Computed values

Task: estimate the MACE-MPA-0 (machine-learned potential) result for Hf2Ti2VN5 (space group I4/mmm) (+1% biaxial strain in the (001) plane).
Answer: volume per atom 11 Å^3/atom